orthorhombic Fr3NaCl4 (Amm2, no. 38) was studied in r2SCAN+rVV10, where its energy above hull equals 79 meV/atom, its density equals 4.62 g/cm³ and its formation energy with spin-orbit coupling equals -2.158 eV/atom.